Simulation summary

When interstitial Cd diffusion in hexagonal TaSi<sub>2</sub> (tantalum disilicide) (P6<sub>2</sub>22, No. 180) is calculated with r2SCAN, the Cd magnetic moment at the saddle point is 0 Bohr magnetons, the saddle-point relaxation volume is 27.1 Å^3, the shortest Cd–Si separation in the transition-state geometry is 2.33 Å and the shortest Cd–Ta separation in the transition-state geometry is 2.61 Å.

We ran r2SCAN on vacancy-assisted Cd migration in hexagonal Ti<sub>5</sub>Si<sub>3</sub> (pentatitanium trisilicide) (P6<sub>3</sub>/mcm, No. 193) (Ti-site substitutional–vacancy pair, vacancy also on the Ti site) and found that its Cd magnetic moment at the saddle point is 0 Bohr magnetons, its saddle-point relaxation volume is 6.5 Å^3, its shortest Cd–Si separation in the transition-state geometry is 2.58 Å and its shortest Cd–Ti separation in the transition-state geometry is 2.81 Å.